DFT results

Crystal & Symmetry & Method & Result \\
\hline
Cs3TaTe4 & I-43m & r2SCAN+rVV10 & density 4.84 g/cm³; energy above competing phases 62 meV/atom; cohesive energy 3.57 eV/atom \\
Cu2GaAlSe4 & I-4 & r2SCAN+rVV10 & density 5.23 g/cm³; energy above competing phases 0 meV/atom; cohesive energy 3.88 eV/atom \\
Sc2MnRh5B2 & P4/mbm & r2SCAN & formation energy -0.86 eV per atom \\
LiFe2O2(PO4) & C222 & r2SCAN+U & net magnetic moment 0.00 μB per atom \\
Li2Ni2TiO5 & C2/c & r2SCAN+U & volume 8.8 Å³ per atom \\
stibnite-type bismuth sulfide & - & PBEsol & net magnetic moment 0.00 μB per atom \\
YMoO4 & I41/a & r2SCANh & formation energy -2.91 eV per atom \\
lithium hexahydridoplatinate(IV) & Fm-3m & r2SCAN & volume 8.3 Å³ per atom \\
cobalt metastannate & R3c & r2SCAN & largest atomic moment 2.50 μB; magnetisation 0.00 T; lead of parallel spins over the best other order -30 meV per magnetic atom \\
InIBr2 & C2/m & optB86b-vdW & lattice energy 142.5 kJ/mol \\
bischofite (MgCl2·6H2O) & - & r2SCAN & electronic permittivity by r2SCAN 2.33 \\
Ba3HfSnS7 & P63 & r2SCANh & calculated band gap 1.61 eV \\